Calculated properties

Neutral aluminum on the zinc site (site 1 of 2) in Zr4Zn3Al (P4/mmm) (32-atom host supercell, chemical potentials taken from the elemental phases) was studied in HSE06 (remark: doubtful: it includes the strain energy of another functional's geometry), where its defect formation energy equals -0.43 eV. Within LDA, neutral interstitial manganese in stannite CuMn2InSe4 (32-atom host supercell, chemical potentials taken from the elemental phases) (remark: doubtful: it includes the strain energy of another functional's geometry) is found to have a defect formation energy of 1.61 eV. Within LDA, a neutral P vacancy (site 2 of 2) in InGa4P3As2 (I-4m2) (30-atom cell, from the pure elements) (remark: doubtful: it includes the strain energy of another functional's geometry) is found to have a defect formation energy of 3.66 eV. Neutral interstitial scandium in MgScSe2 (P-3m1) (36-atom host supercell, chemical potentials taken from the elemental phases) was studied in PET-OMAD-S (machine-learned potential), where its defect formation energy equals 3.26 eV. Neutral interstitial carbon in WPd12 (Im-3) (supercell of 26 atoms, under tungsten-rich conditions) was studied in PBEsol, where its defect formation energy equals 0.85 eV. A neutral vacant molybdenum site (site 4 of 4) in Mo5Cr3N8 (Pmm2) (32-atom host supercell, chemical potentials taken from the elemental phases) was studied in PET-OMat-S (machine-learned potential), where its defect formation energy equals 0.35 eV. Neutral vanadium on the iron site (site 2 of 6) in VFe14Ir (Cmmm) (32-atom host supercell, chemical potentials taken from the elemental phases) was studied in PBEsol (remark: doubtful), where its defect formation energy equals -0.51 eV. A neutral vacant fluorine site (site 1 of 3) in a sheet of In3SeF7 (33-atom host supercell, chemical potentials taken from the elemental phases) was studied in r²SCAN+D3(BJ)-ATM, where its defect formation energy equals 5.09 eV. Within r²SCAN+D3(BJ)+SOC, neutral copper on the gallium site in CaPtCuGa2 (I-4m2) (25-atom host supercell, chemical potentials taken from the elemental phases) is found to have a defect formation energy of 1.04 eV. Neutral interstitial carbon in Mg4IrCu (P4/mmm) (24-atom host supercell, chemical potentials taken from the elemental phases) was studied in HSE06 (remark: doubtful: it includes the strain energy of another functional's geometry), where its defect formation energy equals 1.90 eV. A neutral vacant bismuth site in BiInTe3 (P-1) (30-atom host supercell, chemical potentials taken from the elemental phases) was studied in r²SCAN+D3(BJ), where its defect formation energy equals 1.42 eV. Within mBEEF, a neutral vacant lead site (site 6 of 7) in Pb7S3SeTe3 (Cm) (42-atom host supercell, chemical potentials taken from the elemental phases) (remark: doubtful: it includes the strain energy of another functional's geometry) is found to have a defect formation energy of 1.96 eV. Neutral interstitial antimony in Sr2Sb2O2S3 (C2/m) (27-atom host supercell, chemical potentials taken from the elemental phases) was studied in r²SCAN+rVV10, where its defect formation energy equals 3.45 eV. A neutral vacant silver site in Y3Ag2Al (P-3m1) (36-atom host supercell, chemical potentials taken from the elemental phases) was studied in PBEsol, where its defect formation energy equals 1.30 eV. Within PBEsol, neutral rhodium on the aluminum site (next to 6 Al, 3 Co, 1 Cu and 1 Rh) in RhCoCu2Al6 (P3m1) (30-atom host supercell, chemical potentials taken from the elemental phases) is found to have a defect formation energy of 0.93 eV. Neutral interstitial hydrogen in NbRhPtZn (I-4m2) (32-atom host supercell, chemical potentials taken from the elemental phases) was studied in WC (remark: doubtful: it includes the strain energy of another functional's geometry), where its defect formation energy equals 0.27 eV.